Crystal & Case & Method & Remark & Shortest bond length Ni-C [Å] & Longest bond length Ni-C [Å] & Bond length Ni-N (to the surface) [Å] & Height above the adsorbate-free surface's top heavy atom [Å] \\
\hline
(0001) surface of β-Si$_{3}$N$_{4}$ with NH$_{2}$ and NH coverages of 6.0 and 6.0 nm⁻² & Ni atom (in C3NiO3; bonded to 3 C, and to N of the surface) of the adsorbed product of the step Ni(CO)4 → Ni(CO)3* + CO, adsorption density 0.67 nm⁻² & r2SCAN+rVV10 & the product may have lower forms & 1.76 & 1.77 & 2.08 & 1.9 \\